DFT results

crystal, case, method, remark, transition-state energy referenced to the vapor-phase reactant [eV]
NH₃* dissociation to NH₂* + H* on C₆H₆/Mo(321) with 1.2 C₆H₆ species/nm², supercell area of 1.67 nm², rev-vdW-DF2, this method missed its lab check on clean surfaces' barriers; any barrier to entering the layer is left out, -0.48
the reaction Ru(C2H5)Cp(CO)2* → RuCp(CO)2* + C2H5* on Ru(0001) precovered with 5.0 C2H5 per nm², 1.59 nm² cell, r2SCAN+rVV10//rev-vdW-DF2, "the same calculation in rev-vdW-DF2 missed its lab check on clean surfaces' barriers; the layer rearranges into a higher form than its reference, and a lower one may exist; the search may have missed a lower arrangement of the layer; any barrier to entering the layer is left out", -0.87
reaction Co(acac)3* → Co(CH3C(O)CHC(CH2)O)(acac)2* + H* on Si-terminated CoSi2(111) precovered with 16.1 Si per nm², "1.49 nm² cell, acac: acetylacetonate", RPBE//rev-vdW-DF2, -, 3.36